| compound | space group | system | functional | remark | result |
|---|---|---|---|---|---|
| bare monoclinic ZrO2(-111) | - | surface Zr atom (bonded to 6 O, and to N of the adsorbate; 0.8 Å below the adsorbate-free surface's top heavy atom; one of 2 alike) beside intact adsorbed Zr(NMe2)4, coverage 0.75 per nm² | r2SCAN ΔSCF on r2SCAN+rVV10 geometries | its lab check passed, but had no case like this; at best metastable, as a reacted form is lower; less sure for a transition metal in a compound | Zr 3d5/2 relative binding energy (substrate line set to zero) -0.27 eV; ΔBE_initial(Zr 3d5/2) vs. substrate peak -0.24 eV; final-state contribution to the Zr 3d5/2 core-level shift relative to the substrate peak -0.03 eV |
| Ga-Zn-O in the amorphous phase (Ga:Zn at. ratio 1:5) | - | O atom (neighbours Ga at 1.84 Å (which has 4 O), Zn at 1.99 Å (5 O), Zn at 1.99 Å (4 O), Zn at 2.11 Å (5 O)), sample 3, generated by quenching, no defect introduced, smeared by 1 eV, energy axis anchored to the peak position measured for ZnO | LAK with a full core hole on r2SCAN geometries | not checked against measurements; a learned potential made the glass | maximum cross-section σ_max of the 1st of 3 O K-edge absorption peaks 1.04 Mb; O K-edge XANES peak height (absolute cross section, 2nd of 3 peaks) 0.61 Mb; absolute height of the 3rd of 3 oxygen K-edge absorption peaks 0.31 Mb |
| amorphous In-Ga oxide (In:Ga = 1:2) | - | O atom (neighbours Ga at 1.81 Å (which has 5 O), Ga at 1.87 Å (5 O), In at 2.05 Å (7 O)), defect-free, quenched sample 1, 1 eV broadening, energy scale calibrated to ZnO's measured peak | LAK with a full core hole on r2SCAN geometries | not checked against measurements; a learned potential made the glass | maximum cross-section σ_max of the 1st of 3 O K-edge absorption peaks 1.12 Mb; O K-edge XANES peak height (absolute cross section, 2nd of 3 peaks) 0.80 Mb; absolute height of the 3rd of 3 oxygen K-edge absorption peaks 0.69 Mb |
| Cl_O defect in a-In-Ga-Zn-O with a cation ratio of In:Ga:Zn = 3:2:1 | - | - | DD-PBE0 | a learned potential made the glass; not checked against measurements; a lower hop is often missed; one hop doesn't show how mobile it is; the sites that gave a value needn't be typical | spread (standard deviation) across sites of the lowest one-hop diffusion barrier of Cl, charge +1 1.15 eV |
| hydroxylated α-Al2O3(0001), with 15.3 bridging OH per nm² | - | reaction CoCp(CO)2 → Co(C5H5)(CO)* + CO (neutral ligand's displacement), 1.37 nm² cell | r2SCAN+rVV10 | not checked against measurements; a spin crossing wasn't calculated | overall reaction barrier, maximum energy rise from any state to a subsequent state, including product desorption 1.88 eV |
| a-InGaZnO (In:Ga:Zn = 2:3:1) | - | O atom (bonded to 3 Ga; 3.51 Å from the defect) at interstitial H (charge +1; as a hydroxyl; nearest metals Ga at 2.3 Å, In at 2.6 Å, In at 2.7 Å, In at 2.9 Å and In at 2.9 Å) | HSE06 on r2SCAN geometries | such values missed their lab check; a learned potential made the glass | NQCC C_Q for ¹⁷O 6.14 MHz |
| amorphous In-Ga oxide (In:Ga = 2:1) | - | O atom (neighbours In at 2.10 Å (which has 6 O), In at 2.18 Å (6 O), In at 2.20 Å (4 O), In at 2.22 Å (6 O); 2.53 Å from the defect) at interstitial H (charge -1; as H on metal; nearest metals In at 1.8 Å, In at 2.3 Å, Ga at 2.5 Å, In at 3.2 Å and Ga at 3.5 Å) | r2SCAN | such values missed their lab check; a learned potential made the glass; usually not the lowest form at this charge | NQCC C_Q for ¹⁷O -1.67 MHz; ηQ 0.52 |
| rutile TiO2 with 1 La for Ti and 1 V for Ti in 16 formula units | - | lowest arrangement found, stress-free, space group P1, the ideal rutile cell's axes a ≤ b, single domain at 0 K and fixed strain | r2SCAN+rVV10 with PBEsol's Born charges and ε∞ | this method missed its lab check; the rutile cell is partly reconstructed; the rutile cell can't hold a distortion that may lower it; the cell is polar, so this may be a frozen ferroelectric's response; undoped rutile TiO2 comes out much too soft | smallest principal static dielectric constant εs,min 67.4; intermediate principal value of the static permittivity tensor 152; static relative permittivity εr (maximum principal value) 194 |
| w-aluminum nitride | - | defect pair of a Ga dopant on an Al site and a Li dopant on an Al site, charge +1, spin 3/2, about Cs symmetry, nucleus: N with 3 Al at 1.89 to 1.92 Å and 1 Li at 2.09 Å, with the most spin, mean of 2 alike | HSE06 | - | ¹⁴N Fermi contact hyperfine constant 6.17 MHz; ¹⁴N anisotropic hyperfine constant b (A∥ = a + 2b) 11.2 MHz; e²Qq/h (¹⁴N) 5.43 MHz; quadrupolar asymmetry parameter ηQ 0.01; spin density integrated over the atom's Voronoi cell 0.720 electrons; atomic s spin population ρs (PAW sphere) 0.016 electrons |
| bare Ta(110) substrate | - | ordered monolayer of the phosphonic acid C6H7O3P (R-PO(OH)2 → RPO3* + H2, R = phenyl), grafting density 5.21 molecules/nm², 2 per simulation cell | optB88-vdW on rev-vdW-DF2 geometries | this kind of calculation missed its lab check; such changes were mostly too negative; noisy by about 0.05 eV | ΔΦ -2.89 eV |
| zirconium silicate | I41/amd, No. 141 | W dopant on a Si site, chemical potentials referenced to the elemental phases | HSE06 | a hybrid suits this metal reservoir poorly; not checked against measurements | defect formation enthalpy with the Fermi energy at midgap 4.88 eV; favored charge state for the Fermi level at the gap center 2 e; defect formation energy ΔHD,q (q = +2, EF = EV) -1.57 eV; defect formation energy ΔHD,q (q = +1, EF = EV) 1.89 eV; defect formation energy ΔHD,q (q = 0, EF = EV) 6.25 eV; defect formation energy ΔHD,q (q = -1, EF = EV) 11.69 eV |
| (0001) slab in vacuum with 7 cation layers cleaved from bulk wurtzite AlN (space group P6_3mc) | - | 2 × 2, OH⁻ and H⁺ adsorbed on the positive and negative faces respectively, 3 of each per cell, 1 Sc for Al per 33 Å² cell in the outermost cation layer on the negative side | one-shot HSE06 on r2SCAN+rVV10 orbitals and geometries | not checked against measurements | solution energy (taking up rock-salt ScN and giving off wurtzite AlN) 1.514 eV per Sc |
| initially adsorbate-free bixbyite Y2O3(111) with 4.6 O per nm² swapped for S | - | 1.94 nm^2 surface supercell | r2SCAN+rVV10 | a rebuilt layer, which a real surface needn't reach | surface-modification-induced change in vacuum level relative to the electrostatic potential at the slab center 1.90 eV |
| In-Ga-O in the amorphous phase (In:Ga at. ratio 1:5) | - | O atom (neighbours Ga at 1.84 Å (which has 4 O), In at 2.10 Å (6 O), In at 2.17 Å (5 O)), sample 5, generated by quenching, no defect introduced, smeared by 1 eV, energy axis anchored to the peak position measured for ZnO | r2SCAN with a full core hole | not checked against measurements; a learned potential made the glass | maximum cross-section σ_max of the 1st of 4 O K-edge absorption peaks 0.89 Mb; O K-edge XANES peak height (absolute cross section, 2nd of 4 peaks) 0.87 Mb; absolute height of the 3rd of 4 oxygen K-edge absorption peaks 0.94 Mb; photoabsorption cross-section σ at O K-edge peak 4 of 4 0.41 Mb |
| reaction MoCp2* → Mo(cyclo[CCHCHCHCH])(Cp)* + H* on Mo/Si-terminated tetragonal MoSi2(110) | - | - | rev-vdW-DF2 | this method puts whole depositions too far uphill; an adsorbate's ring lies on the surface, and has nearly left its metal | ΔEr (each adsorbed species calculated separately) -0.26 eV |
| clean (111) surface of copper | - | one impact of a neutral 5 eV O atom, incidence along the surface normal, impact parameters of 0.71 Å and 1.90 Å with respect to two first-layer Cu atoms, surface temperature 0 K, depth counted downward from the top host atom | r2SCAN molecular dynamics | one trajectory, not a mean | distance from the projectile to the nearest atom at 40.4 fs 1.73 angstrom; distance from the projectile to the nearest atom at 47.9 fs 2.00 angstrom; distance from the projectile to the nearest atom at 89.8 fs 2.01 angstrom; distance from the projectile to the nearest atom at 133.6 fs 1.88 angstrom; distance from the projectile to the nearest atom at 184.5 fs 1.63 angstrom; distance from the projectile to the nearest atom at 271 fs 2.00 angstrom |
| hafnium silicate | I41/amd, No. 141 | defect pair of an Al dopant on a Si site and an Al dopant on a Si site, charge -1, spin 1/2, about Cs symmetry, nucleus: Al with 4 O at 1.72 to 1.73 Å, part of the defect, 3.29 Å from the atom with the most spin | r2SCAN on HSE06 geometries | this charge is never the stable one; the isotropic part lacks core polarization | isotropic component of the aluminum-27 hyperfine interaction -6.17 MHz; ²⁷Al anisotropic hyperfine constant b (A∥ = a + 2b) 0.35 MHz |
| ordered PbZr0.5Ti0.5O3 | R3m, No. 160 | Pd interstitial | r2SCAN with HSE06 band edges | a further charge may be stable; a lower state may be missing | highest stable charge state 4 e; lowest stable charge state 0.00 e |
| reactant adduct in the vapor-phase protolysis step In(CH3O)2(CH3) + CH3OH → In(CH3O)3 + CH4 | - | spin multiplicity 1 | ωB97X-D3(BJ) | - | S_rel (298 K, 1 bar, separated reactants as zero) -155.5 J/(mol K); sum of Hirshfeld atomic charges Σq over the fragment from reactant 1 -0.14 e |
| substitutional chlorine impurity (Cl_O) in an amorphous oxide of In and Zn in the atomic ratio 5:1 | - | - | HSE06 (relaxed in HSE06) | a learned potential made the glass; not checked against measurements; a lower hop is often missed; one hop doesn't show how mobile it is | spread (standard deviation) across sites of the lowest one-hop diffusion barrier of Cl, charge +1 0.71 eV |
| MgZnO2 in space group Pmc2₁ doped to 1.3×10²¹ cm⁻³ with Al on the Mg sublattice (6.25% of sites) | - | neutral dopants arranged periodically in an ordered alloy, fixed undoped r2SCAN cell, without spin-orbit interaction | LAK on r2SCAN geometries | not checked against measurements | free-electron count per dopant 1 |
| reaction Me-amd* → CH3NC(CH3)NCH2* + H* on Al-terminated Ni2Al3(10-11) | - | Me-amd: N,N'-dimethylacetamidinate | optB88-vdW//rev-vdW-DF2 | not checked against measurements | ΔEr (each adsorbed species calculated separately) -0.27 eV |
| a 4-atom Bi cluster on monolayer 1T-SnS2 | - | unreacted with the surface | rev-vdW-DF2 | the same calculation in r2SCAN+rVV10 missed its lab check | energy of the heaped or upright form relative to the flat-lying form -0.92 eV |
| overlayer of Al2O3 on (001)-oriented In0.5Ga0.5As terminated by cations | - | O atom (bonded to 3 Al at 1.72 to 1.88 Å; 3.5 Å from the defect's centre; 2.8 Å into the amorphous Al2O3 from the interface) at a Ga dangling bond (backed by two As and one O) with added F (charge 0; at the interface) in a stack | r2SCAN ΔSCF on HSE06 geometries | atoms' shifts narrowly missed their lab check; one small model of the interface; the alloy is an ordered stand-in | O 1s binding energy shift relative to the average inside the defect-free amorphous Al2O3 -1.15 eV |
| a-InGaZnO (In:Ga:Zn = 1:4:1) | - | O atom (bonded to 1 In, 1 Ga and 1 Zn at 1.85 to 2.04 Å), defect-free, melt-quenched sample 6 | r2SCAN | such values missed their lab check; a learned potential made the glass | NQCC C_Q for ¹⁷O 4.63 MHz; ηQ 0.38 |
| gas-phase abstraction MoH2(EtCp)2 + H → MoH2(cyclo[C(CHCH3)CHCHCHCH])(EtCp) + H2 | - | - | ωB97X-D3(BJ) | - | reacting C-H bond length in reactant 1 1.10 angstrom; MBO(C–H) for the reacting bond in the first reactant 0.94; Mo Hirshfeld charge (first reactant) 0.35 e; Hirshfeld partial charge on C at the reaction center of the first reactant -0.07 e |
| hexagonal lanthanum oxide | P-3m1, No. 164 | Co dopant on a La site, charge -1, spin 3/2, about C3v symmetry, nucleus: O with 1 Co at 2.00 Å and 3 La at 2.43 to 2.49 Å, 2.0 Å from the atom with the most spin, mean of 3 alike | DD-PBE0 on HSE06 geometries | - | a_iso(¹⁷O) -8.27 MHz; ¹⁷O anisotropic HFCC A_aniso (A∥ = A_iso + 2A_aniso) 1.76 MHz; ¹⁷O CQ -2.18 MHz; spin density integrated over the atom's Voronoi cell 0.063 electrons |
| O vacancy filled by one H in amorphous In-Ga-Sn oxide, In:Ga:Sn atomic ratio 1:1:1 | - | EF = EC, 6 sampled sites capable of trapping electrons | r2SCAN | a learned potential made the glass; not checked against measurements | proportion of sites with a stable charge of +1 100 % |
| Si2H6/GaN(10-10), clean surface | - | intact molecule, surface coverage 1.01 nm^-2 | r2SCAN+rVV10 | at best metastable, as a reacted form is lower in r2SCAN+rVV10 | ΔE_vac on adsorption -0.28 eV |
| dehydrated a-SiO2 (strained, exposed Si sites, 1.4 free OH nm⁻²) | - | C atom (in C3H8N; bonded to 3 H and N) of reacted Zr(NEtMe)4 (split into C9H24N3Zr (on O and Si) and C3H8N (on Si)), 0.69 nm⁻² coverage | PBEsol ΔSCF on r2SCAN+rVV10 geometries | not checked against measurements; one small patch, and a learned potential made the glass; the surface is metastable, as it has a lower form; other products may be lower | ΔEB(C 1s) referenced to the mean of 4 C atoms bonded to 3 H and N in gas-phase TEMAZ -0.40 eV |
| silver replacing one silicon atom in the outermost layer of the (210) surface of TiSi terminated by silicon and titanium | - | axes b < c < a | rev-vdW-DF2 | - | z(Ag) − z(top atoms of clean surface) 0.37 angstrom; Ag offset from the lattice site 0.38 angstrom; closest silver–silicon contact distance 2.55 angstrom; closest silver–titanium contact distance 2.71 angstrom; net Bader charge of Ag -0.80 e; maximum host-atom displacement 0.13 angstrom |
| single interstitial Cu atom in a-TaC | - | relaxation started from the biggest holes in the network, averaged over sites | RPBE on r2SCAN geometries | the same calculation in r2SCAN missed its lab check; a learned potential made the glass; other atoms move most in some hops; an estimate, as the glass settled further at some sites; the glass settled further at some sites; single hops understate the barrier to diffusion | saddle-point energy of the lowest-barrier hop relative to bulk Cu 1.26 eV |